Computed values

Ga2MgS3Se [P1], fixed CdGa2S3Se cell / r2SCAN / calculated direct gap E_g,dir 2.972 eV
Zn2HgCdS4 [Cm], at 6 GPa / DD-r²SCANH / calculated direct gap E_g,dir 2.599 eV
Al3GaSbAs3 [R3m], uniaxial strain ε = -2.4% along [1-100] / HSE06 / calculated direct gap E_g,dir 1.257 eV / E(ε) − E(0) 4.889 meV per atom / stress along the uniaxial loading direction (positive for tension) -2.655 GPa
La2MgSiO6 [C2/m], fixed MgLa2TiO6 cell / DD-RSH-CAM / calculated direct gap E_g,dir 6.559 eV
Sr2KSbO [P4/mmm] / HSE06 / calculated direct gap E_g,dir 1.141 eV / harmonic mean of the directional hole effective masses 0.296 m_e
ordered In0.4Al0.6N [R3m] / r2SCAN / calculated direct gap E_g,dir 1.384 eV
Cs2HfF6 (caesium hexafluorohafnate) [Fm-3m] / HSE06 / calculated direct gap E_g,dir 9.297 eV
AlB2N3 [P63mc], at 8 GPa / WC / calculated direct gap E_g,dir 5.080 eV
SrMoO4 [Cmcm] / DD-PBE0 / calculated direct gap E_g,dir 6.680 eV
SnSrO2 [Pmmn] / DD-r²SCANH / calculated direct gap E_g,dir 2.456 eV
Al2Ga3P4Sb [R3m] / LC-ωPBE / calculated direct gap E_g,dir 5.385 eV
Al4NAs2Sb [I-42m], at 0.5 GPa / r2SCAN / calculated direct gap E_g,dir 1.419 eV
TiAgKF6 [P312] / PBEsol / calculated direct gap E_g,dir 2.603 eV
Cd2SrRb2S4 [C2/m], (001) in-plane biaxial strain of -2% / r2SCAN / calculated direct gap E_g,dir 2.294 eV
SrAl2Si2O8 (strontium aluminosilicate) [P-3] / HSE06 / calculated direct gap E_g,dir 6.824 eV
Sn3O4 (tritin tetraoxide) [P21/c], uniaxial strain ε = +2% along [001] / HSE06 / calculated direct gap E_g,dir 2.784 eV
Zn5MgS2Se4 [Cm], uniaxial strain ε = -0.5% along [001] / HSE03 / calculated direct gap E_g,dir 2.546 eV
Lu2C3N6 [R-3c], +1.6% strain along [1-100], no Poisson relaxation / HSE06 / calculated direct gap E_g,dir 5.506 eV
ordered ZnS0.25Se0.75 [P3m1] / DD-RSH-CAM / calculated direct gap E_g,dir 3.047 eV
KGaO2 [P63/mmc], on the lattice of KScO2 / HSE06 / calculated direct gap E_g,dir 3.934 eV
LiNbO3-type zinc metagermanate / PBEsol / calculated direct gap E_g,dir 1.664 eV
PbNiO3 [R-3] / r²SCAN+rVV10 / calculated direct gap E_g,dir 1.103 eV
Li3PSe3S [Cm] / RS-DDH / calculated direct gap E_g,dir 3.694 eV
ZnMg6Se3Te4 [R3m] / vdW-DF-cx / calculated direct gap E_g,dir 1.689 eV